Simulation summary

crystal; space group; system; method; remark; result
bare Al(111); -; "C atom (in C2H4; bonded to 2 H and C, and to Al of the surface; one of 2 alike) of the adsorbed product of the step Et* → CH2=CH2* + H* (earlier: Et is adsorbed alone), coverage 0.91 per nm²"; r2SCAN ΔSCF on r2SCAN+rVV10 geometries; "its lab check passed, but had no case like this; the product may have lower forms"; core-level C 1s binding energy (from the Fermi level, calibrated to one measured line) 283.06 eV
pristine Ni(111); -; ordered monolayer of the thiol C11H22S (R-SH → RS* + ½ H2, R = undec-10-enyl), Γ = 4.81 molecules nm⁻², 1/cell; optB88-vdW on rev-vdW-DF2 geometries; "not checked against measurements; uncertain by about 0.2 μB"; change in the ferromagnetic slab's spin moment on coating -0.4 μB per molecule
[SbOF3(OH)2]²⁻ anion in water; -; singlet state, octahedral geometry; ωB97M-V/SMD//B3LYP-D4 with no outer waters; -; "HOMO energy -9.695 eV; LUMO energy (may be a diffuse state) 0.487 eV; continuum solvation energy -903.3 kJ/mol; dipole moment (about the center of mass) 4.74 D"
vanadium disilicide; P6222, hexagonal; Br interstitial defect, lowest-energy site, Br kicks out Si and occupies its site, Br coordinated by 5 V and 9 Si, host Si displaced off-lattice; r2SCAN; -; "shortest Br-V distance 2.52 Å; shortest Br-Si distance 2.67 Å; distance of Br from the nearest ideal Si site (a vacated one) 0.02 Å"
reaction AlH2(N(CH3)3)* → AlH2* + N(CH3)3* on Al/Cu-terminated η2-CuAl(001) (axes b < c < a); -; -; rev-vdW-DF2; this method puts whole depositions too far uphill; reaction energy (each species adsorbed separately) 0.00 eV
reaction Sc(acac)3* + H* → Sc(acac)2* + Hacac* on Al/Sc-terminated Al3Sc(111) precovered with 6.9 H per nm²; -; 2.03 nm² cell, Hacac: acetylacetone (enol), acac: acetylacetonate; rev-vdW-DF2; "the saddle has no imaginary mode on a rigid slab; the layer rearranges into a higher form than its reference, and a lower one may exist; the search may have missed a lower arrangement of the layer; the barrier may be too low, as DFT didn't follow the whole path; DFT didn't follow the whole path"; "Sc-O distance in the transition state (breaking bond) 2.70 Å; O-H distance in the transition state (forming bond) 0.99 Å; net Bader charge on the adsorbate in the transition state -3.17 e; zero-point correction to the forward barrier 0.09 eV"
Si3N4 film on the Si(001) substrate; -; "N atom (bonded to 2 Si at 1.66 to 1.67 Å with an angle of 128°; 2.5 Å from the defect's centre; 0.3 Å into the amorphous Si3N4 from the interface) at interstitial H (charge -1; 0.8 Å into the Si from the interface) in a stack"; HSE06 ΔSCF; "atoms' shifts narrowly missed their lab check; one small model of the interface"; core-level N 1s binding-energy shift (relative to the mean line inside the amorphous Si3N4 without the defect) -2.48 eV
ZB indium(III) phosphide; -; In interstitial, spin magnetic moments of 1 and 0 μB in charge states +2 and +1, respectively; r2SCAN; such values missed their lab check; "emission width at 0 K (electron capture at charge +2) 0.14 eV; emission width at 0 K (hole capture at charge +1) 0.16 eV"
4H-silicon carbide; -; pair made of a C-on-Si antisite defect and a C interstitial, most stable configuration of each charge state; HSE06; "the spin is unsure; not checked against measurements"; "lowest principal value of the elastic dipole (positive if it expands the crystal) (charge 0) -11.5 eV; middle principal value of the elastic dipole (positive if it expands the crystal) (charge 0) -5.0 eV; highest principal value of the elastic dipole (positive if it expands the crystal) (charge 0) 21.3 eV"
diamond cubic silicon; -; pair made of C on a lattice site and a Fe interstitial defect, total magnetization (μB): 3 for q = +1, 2 for q = 0, metastable minimum for q = +1; HISS; "the pair isn't bound at some charges; from an extrapolated curve; such barriers missed their lab check, and real ones can be far lower"; classical capture barrier from the configuration-coordinate curves (hole capture at charge 0) 2.13 eV
perovskite SrZrO3 supercell of 8 formula units with 1 Zr replaced by Y and 1 H added interstitially; -; stress-free P1 cell, most stable ordering found, pseudocubic frame with a ≤ b ≤ c; r2SCAN+rVV10; "not checked against measurements; includes local shifts around the defects"; "mean polar displacement of Zr along a 0.017 Å; mean polar displacement of Zr along b 0.011 Å; mean polar displacement of Zr along c 0.003 Å"
a-InGaZnO (In:Ga:Zn = 1:1:4); -; "Zn atom (bonded to 5 O; to 4 O without the defect; 2.43 Å from the defect) at interstitial H (charge +1; as a hydroxyl; nearest metals Zn at 2.4 Å, Zn at 2.4 Å, Zn at 2.5 Å, Zn at 2.7 Å and In at 2.7 Å)"; r2SCAN; "not checked against measurements; a learned potential made the glass; without the cell's charged background, about 0.2 eV higher per unit of positive charge; with the core hole its sign may differ"; "initial-state Zn 1s binding-energy shift (relative to its element's mean in the defect-free film) 0.12 eV; initial-state Zn 1s binding-energy shift (relative to the same atom without the defect) 0.11 eV"
H_O (one H on an O site) in amorphous In-W-Zn oxide with In:W:Zn = 3:1:2; -; -; HISS; "a learned potential made the glass; not checked against measurements"; "standard deviation over sites of the lowest single-hop barrier (charge +1, from H on metal to a hydroxyl) 0.28 eV; standard deviation over sites of the lowest single-hop barrier (charge +1, H moves among the metals) 0.45 eV"
a bilayer of MoSiGeN4 (N-Si-N-Mo-N-Ge-N from the bottom) on MoSi2N4 in AbBcBbA BcCaCcB stacking; -; sites lettered from the bottom, anions in capitals, strained to a common lattice; optB86b-vdW; not checked against measurements; "interlayer spacing between the facing atomic planes 2.983 Å; electrostatic potential step (vacuum above minus below) -417.5 mV; interlayer shear mode of rigid layers 17.4 cm-1; interlayer breathing mode of rigid layers 31.6 cm-1"
gaseous AlH2(NEt2); -; name: (diethylamido)dihydridoaluminium; G0W0@ωB97X-D3(BJ)//ωB97X-D3(BJ); not checked against measurements; "binding energy of occupied level 14 (counted from the highest, with levels of like energy grouped) 23.0 eV; binding energy of occupied level 15 (counted from the highest, with levels of like energy grouped) 24.3 eV; binding energy of occupied level 16 (counted from the highest, with levels of like energy grouped) 27.4 eV"
m-zirconium dioxide; -; pair made of a substitutional Sc impurity at the Zr site and a substitutional Ta impurity at the Zr site, most stable configuration of each charge state; r2SCAN; not checked against measurements; "relaxation volume (charge 0) -4.6 Å³; slope of the formation energy with tensile biaxial strain in the (001) plane (charge 0) 94 meV/%; slope of the formation energy with tensile strain under uniaxial stress along [100] (charge 0) 23 meV/%"